First-principles data

| Compound | Space group | System | Theory | Remark | Result |
|---|---|---|---|---|---|
| ordered Hf<sub>0.5</sub>Zr<sub>0.5</sub>O<sub>2</sub> | Pc | pair made of an O vacancy and Y incorporated on the Zr sublattice (V<sub>O</sub>–Y<sub>Zr</sub>), polar orthorhombic phase, Hf and Zr in alternate (001) planes, charge 0, spin 1/2, on the O site with 1 Hf and 2 Zr at a mean 2.11 Å, about C1 symmetry, nucleus: O with 2 Zr at 2.10 to 2.36 Å and 2 Hf at 2.17 to 2.20 Å, 2.2 Å from the atom with the most spin | DD-PBE0 on HSE06 geometries | - | a<sub>iso</sub>(¹⁷O) -12.7 MHz; ¹⁷O dipolar hyperfine coupling T (A∥ = a<sub>iso</sub> + 2T) -4.72 MHz; spin density integrated over the atom's Voronoi cell 0.073 electrons |
| amorphous InGaZnO<sub>4</sub> | - | O atom (neighbours Ga at 1.85 Å (which has 4 O), Ga at 1.98 Å (5 O), In at 2.25 Å (5 O); 2.39 Å from the defect) at an O vacancy (charge +2; the missing O was bonded to 2 Ga and 1 Zn; nearest metals Zn at 2.1 Å, Ga at 2.4 Å, Zn at 2.9 Å, Ga at 2.9 Å and In at 3.1 Å), 1 eV broadening, energy scale calibrated to ZnO's measured peak | LAK with a full core hole on r2SCAN geometries | not checked against measurements; a learned potential made the glass | X-ray absorption cross-section σ at O K-edge peak 1 of 3 1.08 Mb; O K-edge XANES peak height (absolute cross section, 2nd of 3 peaks) 0.76 Mb; O K-edge NEXAFS cross section at the 3rd of 3 maxima 0.43 Mb |
| amorphous In<sub>2</sub>O<sub>3</sub> | - | O atom (bonded to 3 In; to 4 In without the defect; 3.04 Å from the defect) at interstitial H (charge -1; as a hydroxyl; nearest metals In at 2.6 Å, In at 2.7 Å, In at 2.7 Å, In at 2.7 Å and In at 2.9 Å) | r2SCAN meta-GGA | not checked against measurements; a learned potential made the glass; it may ionize in a larger cell; metals trap two of the electrons, and in HSE06 such forms are almost never as stable as charge +1; without the cell's charged background, about 0.2 eV higher per unit of positive charge; with the core hole its sign may differ | initial-state contribution to the O 1s binding energy shift from the average over O atoms in the defect-free film -0.68 eV; change in the atom's initial-state O 1s binding energy on introducing the defect -0.27 eV |
| β-Si<sub>3</sub>N<sub>4</sub>(0001) surface without terminating groups | - | etch step F2(g) → 2 F (each on 1 Si) (F2 breaking its F-F bond), 1.50 nm² cell | HSE06-D3(BJ)//r2SCAN+rVV10 | not checked against measurements; the surface is metastable, as it has a lower form | energy of reaction (infinitely separated reactants to product) -8.56 eV |
| Ni at the Σ17(410)[001] STGB in fcc Cu | - | substituting on the most compressed Cu site, one solute atom per 0.79 nm² | r2SCAN meta-GGA | this method missed its lab check | ΔE<sub>seg</sub> (bulk Cu substitutional reference, negative = exothermic segregation) 0.06 eV |
| the gas-phase reaction AlMe2(NiPr2) → AlMe2(NHiPr) + propene | - | - | ωB97M-V//PBE0-D3(BJ) | not checked against measurements | free energy change ΔG for the reaction at 298 K, 1 bar -2 kJ/mol |
| β-Ga<sub>2</sub>O<sub>3</sub> | C2/m | Au incorporated on the Ga sublattice (Au<sub>Ga</sub>), on the Ga site with 6 O neighbours at a mean 2.00 Å, net spin 0 μB at charge +2 and 1 μB at charge +1 | HSE06 hybrid DFT | the host also self-traps holes; such energies were too low in their lab check | E<sub>em</sub> for hole capture at q = +1 (vertical, if radiative) 0.11 eV; vertical hole photoionization energy of the defect in charge state +2 2.70 eV |
| (101) face of α-cristobalite (SiO<sub>2</sub>) bearing 4.9 single silanols (≡Si–OH) per square nanometre | - | reaction O-SiMe(NMe2)2* + NH3 → O-SiMe(NH2)(NMe2)* + HNMe2 (co-reactant's ligand exchange; following O-H* + SiMe(NMe2)3 → O-SiMe(NMe2)2* + HNMe2; the grafted Si is bonded to one O of the surface), 1.63 nm² cell | r2SCAN+rVV10 | - | ZPE(TS) − ZPE(adsorbed reactants) 0.05 eV; zero-point correction to E<sub>TS</sub> − E(separated reactants) 0.15 eV; zero-point energy correction to the adsorption energy before reaction 0.10 eV; reaction zero-point energy change ΔZPE (infinitely separated reactants to infinitely separated products) 0.11 eV |